First-principles data

compound  case  theory  remark  adsorption-induced vacuum level shift ΔE$_{vac}$ (relative to the surface without adsorbate) [eV]
α-cristobalite SiO$_{2}$(101) surface with 4.9 F atoms per nm²  intact adsorbed N2H4, θ = 0.61 nm⁻²  r2SCAN on r2SCAN+rVV10 geometries  -  -0.98
hydroxylated monoclinic HfO2(-111), with 2.3 terminal OH and 2.3 bridging OH per nm²  intact adsorbed SiBr4, coverage 0.76 per nm²  r2SCAN on r2SCAN+rVV10 geometries  partly dissociated, with a bond stretched by over 18%; at best metastable, as a reacted form is lower  0.56